DFT results

* HoRhSn (P-62m): r²SCAN mean atoms-in-molecules (AIM) basin volume for Ho 15.9 Å^3, mean atoms-in-molecules (AIM) basin volume for Rh 23.0 Å^3, mean atoms-in-molecules (AIM) basin volume for Sn 22.8 Å^3
* SnIn4Te3 (No. 140): r2SCAN+rVV10 number of 5s electrons per indium atom in filled states 1.6, occupied In 5s band center relative to the Fermi level -4.37 eV, number of 5p electrons per indium atom in filled states 1.4, number of 5s electrons per tin atom in filled states 1.9, occupied Sn 5s band center relative to the Fermi level -6.63 eV, number of 5p electrons per tin atom in filled states 1.9
* BaNa2GeTe4 (No. 121): r2SCAN+rVV10 m_e* 0.33 m₀
* Lu2CoS2O14Te2 (No. 2): r2SCAN+U number of 5s electrons per tellurium atom in filled states 1.3, DOS-weighted average of E − E_VBM over occupied Te 5s states -8.52 eV, number of 5p electrons per tellurium atom in filled states 1.9, DOS-weighted average of E − E_VBM over occupied Te 5p states -4.53 eV, number of 3p electrons per sulfur atom in filled states 1.2, DOS-weighted average of E − E_VBM over occupied S 3p states -7.04 eV
* Cs3Y2ScSe6 (C2/m): r2SCAN+rVV10 energy above the convex hull 7 meV per atom, cohesive energy 4.60 eV/atom, mass density 4.91 g/cc
* YLi3S3 (No. 148): r²SCAN electron density-of-states effective mass 4.3 m₀, effective density of states for electrons at room temperature 2.2e+20 per cm³, energy of the next conduction band above the lowest one 0.19 eV, hole mass 0.94 m₀, hole DOS effective mass 1.3 m₀, effective density of states in the valence band at room temperature 3.5e+19 per cm³
* CuZrMg (No. 107): r²SCAN magnetic moment at the Zr site 0.42 Bohr magnetons, magnetic moment at the Cu site 0.05 Bohr magnetons
* Y3CaS4 (No. 139): r²SCAN absorptive part of the interband relative permittivity at 3 eV 0.74, absorptive part of the interband relative permittivity at 5 eV 3.5
* Mg3PdGa2Al3 (P-62m): r²SCAN minimum Pd–Al interatomic distance 2.59 angstrom, minimum Ga–Al interatomic distance 2.63 angstrom, minimum Mg–Pd interatomic distance 2.74 angstrom
* PdY6Sb2 (No. 189): r2SCAN+rVV10 Sb quadrupolar coupling constant C_Q (absolute value) 42.3 MHz, highest-frequency Sb NQR line 12.7 MHz
* YNiPd2Ga4 (R-3m): r²SCAN density of states at the Fermi level 0.39 per eV per atom
* Ag4La3Ca (No. 123): r²SCAN average interband ε₂ between 800 and 2500 nm 29